r2SCAN+rVV10 gives a substrate-free HfO2 film 6 cation layers thick, cut parallel to the (100) plane of the antipolar Pbca crystal (hkl in the 10.0 × 5.2 × 5.0 Å cell setting, NH-for-O substitution at 2 per 26 Å² on each face) (remark: not checked against measurements) a cation layer 1 effective coordination number (layers numbered from the surface, mean of top and bottom) of 5.7, a cation layer 2 effective coordination number (layers numbered from the surface, mean of top and bottom) of 6.7 and a cation layer 3 effective coordination number (layers numbered from the surface, mean of top and bottom) of 6.9.

r2SCAN+rVV10 predicts that an unsupported 3-cation-layer ZrO2 (001) slab cleaved from the tetragonal P42/nmc phase (indexed with a = 3.6 Å, b = 3.6 Å, c = 5.2 Å, no adsorbates) (remark: not checked against measurements) has a cation layer 1 effective coordination number (layers numbered from the surface, mean of top and bottom) of 4.5 and a cation layer 2 effective coordination number (layers numbered from the surface, mean of top and bottom) of 5.1.

r2SCAN+rVV10 predicts that an isolated slab with 5 metal-atom layers built from bulk non-polar Pbcn Hf0.5Zr0.5O2 in the (111) orientation (Miller indices referred to a 4.9 × 5.7 × 5.2 Å cell, alternating Hf and Zr planes, 2 H2O adsorbed per 48 Å² cell on each surface) (remark: not checked against measurements; sensitive to the arrangement of H) has an effective coordination number (ECN) in cation layer 1, counting from the face with higher E_vac of 5.5, an effective coordination number (ECN) in cation layer 2, counting from the face with higher E_vac of 5.8, an effective coordination number (ECN) in cation layer 3, counting from the face with higher E_vac of 5.8, an effective coordination number (ECN) in cation layer 4, counting from the face with higher E_vac of 5.8 and an effective coordination number (ECN) in cation layer 5, counting from the face with higher E_vac of 5.5.